| formula | symmetry | case | functional | remark | result |
|---|---|---|---|---|---|
| FeNi₃B₄ | Amm2, #38 | - | r2SCAN meta-GGA | - | density of states N(E) averaged over approximately E_F ± 0.2 eV 0.329 states/eV per atom; spin polarisation in the vicinity of the Fermi level -17.44 %; maximum spin magnetic moment on a single atom 1.365 μB |
| ZnO (zinc monoxide) | - | slab cut parallel to the (101̄0) plane, about 8 Å thick, with Te for the outermost O | DFT (PBEsol) | - | density of states N(E) averaged over approximately E_F ± 0.2 eV 0.163 states/eV per atom |
| TaRe(100) slab | Cmmm, #65 | 9.4 Å film | DFT (PBE) | - | density of states N(E) averaged over approximately E_F ± 0.2 eV 0.862 states/eV per atom |
| NbWCN(112̄0) slab | P3m1, #156 | 8.7 Å film | DFT-LDA | - | density of states N(E) averaged over approximately E_F ± 0.2 eV 0.518 states/eV per atom |
| GaP (gallium monophosphide) | - | slab cut parallel to the (110) plane, about 10 Å thick, with Sb for the outermost P | DFT (PBE) | doubtful | density of states N(E) averaged over approximately E_F ± 0.2 eV 0.046 states/eV per atom |
| PtCoO₂(112̄0) slab | R3̄m, #166 | 5.6 Å film | DFT (PBEsol) | - | density of states N(E) averaged over approximately E_F ± 0.2 eV 0.637 states/eV per atom |
| LuAuSn(110) slab | F4̄3m, #216 | 7.0 Å film | r2SCAN+D3(BJ) | - | density of states N(E) averaged over approximately E_F ± 0.2 eV 0.890 states/eV per atom |
| Hf | - | (10-10) film, about 11 Å thick, with Ti for the outermost Hf | DFT (PBEsol) | doubtful | density of states N(E) averaged over approximately E_F ± 0.2 eV 1.674 states/eV per atom; maximum spin magnetic moment on a single atom 0.000 μB; spin polarisation in the vicinity of the Fermi level 17.06 % |
| ordered NiGe₀.₅Si₀.₅(010) slab | Pmc2₁, #26 | 16.8 Å film | DFT-LDA | - | density of states N(E) averaged over approximately E_F ± 0.2 eV 0.412 states/eV per atom |
| BeZrB(112̄0) slab | P6̄m2, #187 | 5.1 Å film | r2SCAN meta-GGA | - | density of states N(E) averaged over approximately E_F ± 0.2 eV 0.403 states/eV per atom |
| NbNi3 | Pmmn | - | DFT-LDA | - | density of states N(E) averaged over approximately E_F ± 0.2 eV 0.672 states/eV per atom |
| Ti2SiGe | Pmn21 | - | BLYP | - | density of states N(E) averaged over approximately E_F ± 0.2 eV 0.367 states/eV per atom |
| Sr | - | (10-10) film, about 7 Å thick | RPBE | - | density of states N(E) averaged over approximately E_F ± 0.2 eV 1.415 states/eV per atom |
| PdNiSi2 | Pmn21 | (010) surface, 10.7 Å film | vdW-DF | - | density of states N(E) averaged over approximately E_F ± 0.2 eV 0.431 states/eV per atom |
| SnP₃ (tin triphosphide) | R3̄m, #166 | (101̄1) facet, 10.9 Å film | r2SCAN meta-GGA | - | density of states N(E) averaged over approximately E_F ± 0.2 eV 0.199 states/eV per atom |
| ordered Zr₀.₅Ti₀.₅Si | Pmn2₁, #31 | - | AM05 | - | density of states N(E) averaged over approximately E_F ± 0.2 eV 0.305 states/eV per atom |